Computed values

Compound & Case & Method & Remark & Result \\
\hline
3C-SiC & complex of substitutional B on the Si site and substitutional Al on the Si site, 3C polytype, charge -1, spin 1/2, about Cs symmetry, nucleus: C with 4 Si at 1.88 to 1.89 Å, 2.97 Å from the atom with the most spin, mean of 2 alike & PBEsol on HSE06 geometries & - & ¹³C isotropic hyperfine parameter a_iso 4.74 MHz; anisotropic ¹³C HFC A_aniso (A∥ = A_iso + 2A_aniso) 4.08 MHz; Voronoi atomic spin population ρ 0.037 electrons \\
amorphous In-Ga-O with In:Ga = 3:1 & O atom (bonded to 4 In; 3.94 Å from the defect) at an O vacancy holding two H (charge +2; as one H on metal and a hydroxyl; the missing O was bonded to 3 In and 1 Ga; nearest metals Ga at 2.0 Å, In at 2.1 Å, In at 2.2 Å, In at 2.4 Å and In at 3.6 Å) & r2SCAN & such values missed their lab check; a learned potential made the glass & ¹⁷O quadrupolar coupling constant C_Q 3.04 MHz; EFG asymmetry parameter η 0.32 \\
amorphous In-Ga-Zn-O (In:Ga:Zn = 10:1:1) & In atom (bonded to 4 O; to 5 O without the defect; 2.52 Å from the defect) at an O vacancy holding one H (charge +1; as H on metal; the missing O was bonded to 3 In and 1 Ga; nearest metals Ga at 1.9 Å, In at 2.3 Å, In at 2.5 Å, In at 2.8 Å and In at 3.5 Å) & r2SCAN & not checked against measurements; a learned potential made the glass; without the cell's charged background, about 0.2 eV higher per unit of positive charge; with the core hole its sign may differ & ΔEB(In 1s, initial state) with respect to the pristine-film In average 0.39 eV; initial-state In 1s core-level binding energy shift relative to the same atom in the defect-free structure 0.41 eV \\
α-Al₂O₃ & complex of the O vacancy and substitutional La on the Al site, charge -1, spin 1/2, about C1 symmetry, nucleus: O with 4 Al at 1.85 to 2.08 Å, 2.95 Å from the atom with the most spin & HSE06 & - & principal component of A(¹⁷O) with the smallest absolute value -27.1 MHz; principal component of A(¹⁷O) with the second-largest magnitude -27.3 MHz; ¹⁷O HFC principal value Aii (greatest in magnitude) -38.6 MHz; core contribution to the ¹⁷O Fermi contact term 2.54 MHz \\
single Co adatom on the Ag(110) surface & - & r²SCAN+rVV10 & this method missed its lab check on metal adatoms; one such structure, met by chance & adsorption energy relative to the gas-phase atom after incorporation into or restructuring of the surface -3.350 eV \\
wurtzite ZnO & complex of substitutional Cu on the Zn site and substitutional Al on the Zn site, charge 0 & r2SCAN & - & Bader effective charge of an individual Zn atom at a distance of 4.2 Å from the defect center 1.27 e; Bader effective charge of an individual Zn atom at a distance of 4.3 Å from the defect center 1.27 e; ⟨q_Bader⟩ over 2 Zn atoms at 4.4 Å from the defect centre 1.27 e; Bader effective charge of an individual Zn atom at a distance of 4.7 Å from the defect center 1.27 e \\
m-HfO₂ & complex of substitutional Y on the Hf site and substitutional Sn on the Hf site, in its lowest form at each charge & HSEsol & the supercell may bias an open shell's anisotropy; not checked against measurements & dΔE_f/dε for (001) in-plane biaxial strain (positive in tension), q = +1, εF = 0 at the VBM -96 meV/%; slope of defect formation energy vs. tensile strain, uniaxial stress along [100], charge +1, Fermi level at the valence band edge -18 meV/% \\
3C-GaP & Al at an interstitial site, charge +1, no free-carrier scattering, 1e20 defects/cm³ & r²SCAN + T-matrix and Boltzmann transport & this method missed its lab check on dopants that give free carriers; the defect's scattering is probably a little low; may not be converged in the phonon mesh & κL (300 K, boundary MFP 20 nm) 5.41 W/(m K); κL (300 K, boundary MFP 100 nm) 10.1 W/(m K); κL (300 K, boundary MFP 1000 nm) 17.4 W/(m K) \\